Simulation summary

[harmonic transition-state theory on optB88-vdW//rev-vdW-DF2] reaction Co(Me-amd)* → Co(CH3NC(CH3)NCH2)* + H* on Co/Si-terminated CoSi2(110), Me-amd: N,N'-dimethylacetamidinate (remark: the same calculation in rev-vdW-DF2 missed its lab check on barriers): log10 of the forward rate constant in s⁻¹ (200 °C) = 4.8, log10 of the forward rate constant in s⁻¹ (300 °C) = 6.2, log10 of the forward rate constant in s⁻¹ (400 °C) = 7.2, log10 of the backward rate constant in s⁻¹ (300 °C, per site at unit coverages) = 6.5
[ωB97M-V//ωB97X-D3(BJ)] gas-phase ion-pair formation e⁻ + NbCl4(NHMe) → NbCl4⁻ + NHMe⁺ (rearranged) + e⁻ (remark: not checked against measurements; far from the other functionals): thermochemical threshold energy at 0 K = 5.76 eV
[B3LYP-D4/C-PCM with no outer waters] water-solvated [SnF₄(H₂O)₂] complex, six-coordinate octahedral, total spin 0: O-H bond length of the most positive H = 0.975 Å, zero-point energy = 150.4 kJ/mol, coordination number of Sn = 6
[r²SCAN-D4/SMD//B3LYP-D4] the aqueous cleavage of the Si-O bond of Si(OSiH3)2(CH3)-OSiH3 (a cluster model of a low-k organosilicate) by water (helped by HF), 3 further explicit waters, etchant at 1 mol/L, direct path with no adduct (remark: this method missed its lab check; the change with temperature is unreliable): log10 of the Eyring rate per bond in s⁻¹ (80 °C, 1 mol/L of etchant) = -2.8